DFT results

With DFT-LDA, we obtain for Cr3Si-type AlNb$_3$ a shear modulus of 38 GPa and a Young's modulus of 106 GPa.